Calculated properties

HfAl2BaO6 (R32) by GGA-PBE => ρ 6.912 g cm⁻³, nearest-neighbor distance averaged over all atoms 2.016 Å, unit-cell parameter a 5.401 Å, lattice constant c 13.29 Å
InGa5P2As4 (R3) by GGA-PBEsol => ρ 5.050 g cm⁻³, nearest-neighbor distance averaged over all atoms 2.411 Å, unit-cell parameter a 6.904 Å, lattice constant c 19.72 Å, ⟨d⟩ from the In site to its 4 NNs 2.572 Å
LuYO3 (P3m1) by GGA-PBEsol => ρ 8.147 g cm⁻³, nearest-neighbor distance averaged over all atoms 2.223 Å, unit-cell parameter a 3.583 Å, lattice constant c 5.717 Å, ⟨d⟩ from the Y site to its 4 NNs 2.220 Å
EuLi2Ag3 (Cmmm) by GGA-PBEsol => ρ 6.958 g cm⁻³, nearest-neighbor distance averaged over all atoms 2.774 Å, unit-cell parameter a 5.280 Å, cell parameter along the b axis 9.817 Å, lattice constant c 4.507 Å, ⟨d⟩ from the Li site to its 8 NNs 2.712 Å
Hg4PbSe5 (Imm2) by DFT-LDA => ρ 7.816 g cm⁻³, nearest-neighbor distance averaged over all atoms 2.656 Å, unit-cell parameter a 4.345 Å, cell parameter along the b axis 22.45 Å, lattice constant c 6.119 Å, ⟨d⟩ from the Hg site to its 4 NNs 2.642 Å
KO4I (I41/a) by GGA-PBE => ρ 3.425 g cm⁻³, nearest-neighbor distance averaged over all atoms 1.978 Å, unit-cell parameter a 5.864 Å, lattice constant c 12.97 Å, ⟨d⟩ from the K site to its 8 NNs 2.893 Å [expt.: density = 3.618 g/cm³ (tetragonal, H0_4), a = 5.75, c = 12.63 Å (tetragonal)]
BiPbFeSr (I4/mmm) by GGA-PBEsol (remark: not the ground state) => ρ 8.566 g cm⁻³, nearest-neighbor distance averaged over all atoms 2.967 Å, unit-cell parameter a 4.432 Å, lattice constant c 22.09 Å, ⟨d⟩ from the Fe site to its 4 NNs 2.695 Å
Mn2Sr3O8 (R-3m) by r²SCAN => ρ 4.645 g cm⁻³, nearest-neighbor distance averaged over all atoms 1.871 Å, unit-cell parameter a 5.528 Å, lattice constant c 20.29 Å, average first-shell bond length around the Sr site 2.696 Å